Calculated properties

formula	system	theory	remark	median of E_site − E_min over the other sites [eV]
excess oxygen atom in a-TaB₂	averaged over the simulated samples	r2SCAN on a learned potential's geometries	a learned potential made the glass; too high, as those sites weren't relaxed in DFT	2.82
an extra Cl atom in amorphous W2C	mean over cells	r2SCAN on a learned potential's geometries	a learned potential made the glass; too high, as those sites weren't relaxed in DFT	3.68